Calculated properties

Task: estimate the r2SCAN+D3(BJ) result for SnV$_{2}$Nb (space group Ama2).
Answer: E$_{f}$ -0.1 eV/atom

Task: estimate the r2SCAN+D3(BJ) result for Mg$_{4}$BC (space group P-3m1) (P-3m1 site ordering, fraction of unlike pairs = 100%) (remark: doubtful: it includes the strain energy of another functional's geometry).
Answer: E$_{f}$ 0.0 eV/atom

Q: What does LDA give for Cu$_{2}$SiTe$_{3}$ (space group Imm2) (remark: doubtful: it includes the strain energy of another functional's geometry)?
A: The E$_{f}$ is 0.0 eV/atom.

Task: estimate the r2SCAN result for scandium dioxide (ScO$_{2}$) (space group Fm-3m).
Answer: E$_{f}$ -2.8 eV/atom

Q: What does PET-MAD-S 1.6 (machine-learned potential) give for HfZr5C6 (space group C2/m)?
A: The E$_{f}$ is -1.1 eV/atom.

Task: estimate the r2SCAN result for La4Hf2O (space group I4/mmm).
Answer: E$_{f}$ -0.4 eV/atom

Q: What does SevenNet-0 (machine-learned potential) give for Li$_{5}$NaS$_{6}$ (space group R32)?
A: The E$_{f}$ is -0.9 eV/atom.

Task: estimate the HSE06 result for Sn$_{2}$Pd$_{2}$Ca (space group I4/mmm) (remark: doubtful: it includes the strain energy of another functional's geometry).
Answer: E$_{f}$ -0.7 eV/atom

Task: estimate the PBEsol result for RuVHf$_{2}$ (space group P4/mmm) (remark: not the ground state).
Answer: E$_{f}$ -0.3 eV/atom

Task: estimate the PBEsol result for Ba$_{3}$GeAlSn$_{2}$ (space group Imm2).
Answer: E$_{f}$ -0.6 eV/atom

Task: estimate the HSE06 result for NiCoZr$_{2}$Sb$_{2}$ (space group P-4m2).
Answer: E$_{f}$ -0.7 eV/atom

Task: estimate the rev-vdW-DF2 result for W$_{8}$Ta$_{2}$Nb (space group C2/m) (remark: doubtful: it includes the strain energy of another functional's geometry).
Answer: E$_{f}$ -0.1 eV/atom